First-principles data

Task: estimate the r2SCAN result for Al$_{5}$Ni$_{4}$O(001) surface [P$\bar{4}$m2].
Answer: surface energy 0.06 J/m2

Task: estimate the r2SCAN result for the (001) surface of Mg2TiO4 [P2/c] (remark: may be polar).
Answer: surface energy 1.90 J/m2

Q: What does r2SCAN+rVV10 give for the (106) surface of CdZn2Sn3N6 [I-4]?
A: The surface energy is 1.87 J/m2.

Task: estimate the r2SCAN result for the (001) surface of BaCa2Zn3Te2O12 [I41/acd] (remark: may be polar).
Answer: surface energy 1.20 J/m2

Task: estimate the r2SCAN result for the (1-10) surface of Sr2La2Mg2TaSbO12 [P1].
Answer: surface energy 1.42 J/m2

Q: What does r2SCAN give for BeNi$_{2}$Co$_{3}$Ge$_{3}$(01$\bar{1}$2) surface [P3m1]?
A: The surface energy is 1.08 J/m2.

Q: What does r2SCAN give for the (111) surface of HfNbO3N [P21]?
A: The surface energy is 1.41 J/m2.

Q: What does r2SCAN give for ZrSc$_{3}$P$_{4}$(31$\bar{1}$) surface [C2/m]?
A: The surface energy is 0.83 J/m2.

Q: What does r2SCAN give for the (001) surface of Sc5Hf2Ta3Os10 [I4/mmm]?
A: The surface energy is 3.18 J/m2.

Q: What does r2SCAN give for VDyO$_{4}$(112) surface [I4$_{1}$/a]?
A: The surface energy is 1.07 J/m2.

Q: What does r2SCAN give for the (101) surface of Hf3Au4Sn4 [I-42m]?
A: The surface energy is 1.33 J/m2.

Task: estimate the r2SCAN result for Co$_{2}$ScP$_{2}$(114) surface [I4/mmm].
Answer: surface energy 1.69 J/m2

Q: What does r2SCAN+rVV10 give for In$_{8}$CAs$_{7}$S$_{31}$F(100) surface [P1]?
A: The surface energy is 0.36 J/m2.

Q: What does r2SCAN give for YAsS(100) surface [Pnma]?
A: The surface energy is 0.56 J/m2.

Task: estimate the r2SCAN+U result for the (101) surface of CaCu2O4 [I41/a] (remark: may be polar).
Answer: surface energy 1.60 J/m2

Task: estimate the r2SCAN result for Zr$_{3}$O$_{3}$N$_{2}$(110) surface [Cm].
Answer: surface energy 1.14 J/m2